With hybrid DFT (HSE06), we obtain for Al-site Ti in wurtzite AlN in P63mc (charge -1, spin 1, about C3v symmetry, nucleus: Al with 4 N at 1.89 to 1.93 Å, 4.73 Å from the atom with the most spin) (remark: the isotropic part lacks core polarization) an isotropic component of the aluminum-27 hyperfine interaction of -0.77 MHz and a ²⁷Al dipolar hyperfine coupling b (A_∥ = a_iso + 2b) of 0.07 MHz.
With r2SCAN on HSE06 geometries, we obtain for O-site N complexed with O-site N in θ-Al2O3 in C2/m (charge +1, spin 1/2, on the O site with 3 Al at a mean 1.79 Å and the O site with 3 Al at a mean 1.79 Å, about C2h symmetry, nucleus: Al with 4 O at 1.75 to 1.80 Å, 4.56 Å from the atom with the most spin, mean of 4 alike) (remark: this charge is never the stable one; the isotropic part lacks core polarization) an isotropic component of the aluminum-27 hyperfine interaction of 1.59 MHz and a ²⁷Al dipolar hyperfine coupling b (A_∥ = a_iso + 2b) of 0.36 MHz.